formula & space group & case & method & result \\
\hline
B3N2P & I-4m2 & at 20 GPa & HSE & theoretical band gap 2.2 eV \\
NaLuTe₂ & #166 & - & MS0 & directionally averaged hole effective mass (harmonic mean) 0.321 m_0 \\
NaCaAs & #216 & - & PET-OMat-S+D3(BJ) (machine-learned potential) & average volume per atom 27 A^3/atom \\
Sc2InGaO6 & P-3m1 & at 1.5 GPa & HSE & theoretical band gap 3.9 eV \\